First-principles data

an O vacancy near the interface of amorphous Al2O3 on amorphous SiO2, 5.9 Å into the amorphous SiO2 from interface 1, at a site bonded to 2 Si by TASK (remark: one site in one model; not converged with the cell's size; the same calculation in HSE06 missed its lab check) => defect level (+2/+1) above E_V of a-Al₂O₃ 1.64 eV, defect level (+1/0) above E_V of a-Al₂O₃ 2.01 eV, defect level (0/-1) above E_V of a-Al₂O₃ 5.26 eV, defect level (-1/-2) above E_V of a-Al₂O₃ 5.68 eV